HSE06 on r2SCAN geometries run on a-InGaZnO4 at a low density of 5.53 g/cm³, Ga atom (bonded to 4 O at 1.85 to 1.92 Å), no defects, quench #2 (remark: such values missed their lab check; a learned potential made the glass) finished: ⁷¹Ga quadrupole coupling C_Q (eQV_zz/h) = -15.0 MHz